Simulation summary

4H-SiC (P63mc), interstitial H, 4H polytype, charge 0, spin 1/2, about C3v symmetry, nucleus: Si with 4 C at 1.89 to 1.91 Å and 1 H at 1.94 Å, 1.94 Å from the atom with the most spin, mean of 3 alike | DD-PBE0 on HSE06 geometries (remark: this charge is never the stable one) | spin-up minus spin-down electron count in the atom's Voronoi cell: 0.016 electrons
single Cu adatom at an Al-substituted B-type step of Cu(111), with every second edge atom replaced by Al | transition-state theory on PBEsol with r2SCAN+rVV10's prefactor (remark: the same calculation in r2SCAN+rVV10 missed its lab check on barriers; the added element's arrangement is assumed; the prefactor is assumed, and may be tenfold off; only a scale, as the barrier is under 3 kT) | Γex per path for step descent at 250 °C: 2.2e+11 s⁻¹ | Γex per path for step descent at 400 °C: 3.6e+11 s⁻¹
elementary step SiCl2(CH3)2* + * → SiCl2CH3* + CH3* on W(110) | r2SCAN+rVV10//rev-vdW-DF2 (remark: the same calculation in rev-vdW-DF2 missed its lab check; a lower path, on which other bonds change too, may exist) | ETS − EIS, with the adsorbed reactant as initial state: 0.69 eV | Ea,app (from the gas-phase reactant): -0.15 eV
the aqueous equilibrium [CrO2F3]⁻ + HF ⇌ [CrOF4(OH)]⁻ | LC-ωPBE-D3(BJ)/SMD//B3LYP-D4 with no outer waters (remark: not checked against measurements, and ωB97M-V/SMD's mean absolute error on binding constants is 8.1 log units) | log K value for the reaction at 25 °C: -23.3
baddeleyite (zirconia), hydrogen at an interstitial site adjacent to hydrogen at an interstitial site (H_i–H_i), charge +1, spin 1/2, about C1 symmetry, nucleus: Zr with 7 O at 2.13 to 2.25 Å and 1 H at 2.39 Å, with the most spin | DD-PBE0 on HSE06 geometries (remark: hardly checked against measurements for such a metal; this charge is never the stable one; the orbital term is left out, and may be large; the isotropic part lacks core polarization) | b(⁹¹Zr) (axial hf coupling, A∥ = a + 2b): -10.5 MHz
the gas-phase dissociative ionization e⁻ + Si(OH)(OtBu) → Si(OH)⁺ + OtBu + 2 e⁻ | PBE0-D3(BJ)//ωB97X-D3(BJ) (remark: not checked against measurements) | 0 K thermochemical threshold energy: 11.41 eV
an O vacancy holding one H in amorphous Sn-Zn oxide (Sn:Zn = 1:2), charge 0, with H bonded to Sn at 1.71 Å, and 2.48 Å from the nearest O | r2SCAN meta-GGA (remark: a learned potential made the glass) | H Bader charge: -0.32 e
polar orthorhombic (Pca21) ZrO2 with Si on 6.25% of the cation sites, (001) film at -3% biaxial strain, one quasi-random Zr30Si2O64 cell, uniform polarization reversal with the polar and spacer layers swapping roles | HSE06 on r2SCAN+rVV10 geometries | calculated bandgap (at the transition state): 5.63 eV
SiBr2 adsorbed on Si-terminated Mo3Si(110) | RPBE//rev-vdW-DF2 (remark: the same calculation in rev-vdW-DF2 missed its lab check; some starts fell apart, so it may be short-lived) | adsorption energy (negative values indicate binding): -1.73 eV | formation energy (gas-phase references: HBr, SiH4, H2): -1.87 eV
gas-phase reaction Ti(vinyl)(OMe)3 → TiH(OMe)3 + C2H2 | ωB97M(2)//PBE0-D3(BJ) (remark: not checked against measurements) | molar enthalpy of reaction, Δ_rH_m, at 298 K: 172.0 kJ mol⁻¹
breakdown of CCHCHC(C)O already adsorbed on iridium (211) into CCHCHCO* and adsorbed C | RPBE//rev-vdW-DF2 (remark: the barrier may be far too high, as the path may not begin at the reactant's lowest pose) | ETS − EIS, with the adsorbed reactant as initial state: 0.95 eV
gas-phase dissociation NEt2⁺ (rearranged) → NEt⁺ (rearranged) + C2H5, parent molecule: diethylaminyl radical | ωB97M-V//ωB97X-D3(BJ) (remark: not checked against measurements) | energy change on dissociation at 0 K: 4.93 eV
polar orthorhombic (Pca21) Hf0.5Zr0.5O2 with Lu on 12.5% of the cation sites and compensating vacancies on 3.12% of the O sites, stress-free, one quasi-random Hf14Zr14Lu4O62 cell, single domain, axis 1 the long one and 3 along the polarization as counted from fluorite | DFT-LDA (remark: not checked against measurements; functionals disagree widely) | piezoelectric strain constant d33: -1.8 pm/V | d33,f of a substrate-clamped film along the c axis: -1.63 pm/V
the gas-phase reaction Ga(iBu)3 → Ga(iBu)2 + iBu | CCSD(T)//PBE0-D3(BJ) (remark: not checked against measurements) | bond dissociation enthalpy (BDE) at 298 K: 310.0 kJ mol⁻¹
cluster of 5 Cu atoms on Pt(111), most stable of the structures adsorbed flat | r2SCAN+rVV10 (remark: the program warned about an electronic state) | shortest Cu-Cu distance in the cluster: 2.48 Å | distance to the nearest surface Pt atom: 2.47 Å | net Bader charge of the cluster: 1.17 e | net Hirshfeld spin moment of the cluster: 0.0 μB | cluster/support interaction energy with the isolated cluster kept at its adsorbed geometry (positive for attraction): 11.18 eV
R3m-phase InGaZnO4 doped on the Ga site at Sn/(Sn + Ga) = 25 at.% (3.1×10²¹ Sn atoms/cm³), Ga and Zn on separate crystal planes, periodically arranged neutral dopants, cell fixed to the undoped r2SCAN one, spin-orbit interaction omitted | TASK on r2SCAN geometries (remark: not checked against measurements) | doped-to-undoped band velocity ratio at the Fermi surface, corrected for supercell band folding: 0.95 | Fermi-surface spectral weight of the unfolded band: 75 % | tin admixture in the band at the Fermi energy: 18 % | projected weight of the undoped band on the atom to be replaced, at the Fermi surface: 4.8 %
wurtzite GaN (P63mc), Cu on Ga's site, charge -1, 1 unpaired electron | DFT (PBEsol) (remark: sensitive to a small gap between the defect's levels) | minimum principal value of the onsite force-constant tensor Φii of the copper atom: 4.6 eV/Å² | intermediate principal on-site spring constant k_mid of copper: 8.3 eV/Å² | largest eigenvalue of the on-site force-constant matrix of Cu: 10.5 eV/Å²
Nb on free-standing graphene with a quadruple vacancy formed by removing one C and its three nearest neighbours, in its adsorbed configuration | r2SCAN+rVV10 (remark: this method missed its lab check) | distance from the sheet's mid-plane: 0.19 Å
Si3Ge (P-4m2) with 4.17% P occupancy of the Si sites (dopant density 1.5×10²¹ cm⁻³), ordered alloy, periodic array of neutral dopants, site beside 4 Si, at the undoped r2SCAN lattice, site symmetry -42m, no spin-orbit coupling | HSE06 on r2SCAN geometries (remark: not checked against measurements; another form is close in energy, and other methods may prefer it) | penetration of the Fermi level into the rigid conduction band of the undoped host filled with as many electrons: 0.540 eV | g(EF) of the undoped host in the rigid-band model at equal electron concentration: 6.8e+21 per eV per cm³
amorphous TiO2 surface with an OH density of 4.1 nm⁻², reaction Ru(C6H6)(chd) → Ru(C6H6)* + chd (Ru(C6H6)(chd) = (benzene)(1,3-cyclohexadiene)ruthenium), cell footprint 1.46 nm² | rev-vdW-DF2//r2SCAN+rVV10 (remark: r2SCAN+rVV10 missed its lab check on barriers; a higher saddle may lie on the way; a lower path may exist; its electronic state is in doubt; one patch of a glass that a learned potential made) | activation energy from the adsorbed state: 1.12 eV | energy of the transition state with respect to the separated reactants: 0.16 eV
α-alumina, sulfur on the oxygen site (S_O), μ_tot(q = +2) = 0 μB, μ_tot(q = +1) = 1 μB | r2SCAN + one-dimensional multiphonon theory with HSE06 coupling (remark: one charge is never the lowest (negative U); a lower electronic state was found; one vibration describes it poorly; such values missed their lab check badly, and real capture can be far faster) | σp(T = 300 K) for direct multiphonon capture of a hole at a defect of charge +1: 2.9e-21 cm²
ferroelectric orthorhombic hafnium oxide, hydrogen at an interstitial site (H_i), charge 0, spin 1/2, about C1 symmetry, nucleus: Hf with 7 O at 2.03 to 2.27 Å, 4.66 Å from the atom with the most spin | DD-PBE0 on HSE06 geometries (remark: this charge is never the stable one; the electron may be partly the host's own) | spin-up minus spin-down electron count in the atom's Voronoi cell: 0.006 electrons
gaseous TiCl4(CO), name: carbonyltetrachlorotitanium | ωB97X-D3(BJ) | zero point energy (ZPE): 0.346 eV | ω_min (harmonic): 47 cm⁻¹ | harmonic wavenumber of the highest-frequency mode: 2277 cm⁻¹
amorphous SiO2 surface with an OH density of 4.1 nm⁻², reaction CF3C2H4SH → C3H4F3S* + H* (by S-H scission, opening one of the surface's Si-O bonds), cell footprint 1.45 nm² | rev-vdW-DF2//r2SCAN+rVV10 (remark: not checked against measurements; one patch of a glass that a learned potential made; the slab has a lower form) | energy change of reaction from isolated reactants to adsorbed products: -0.26 eV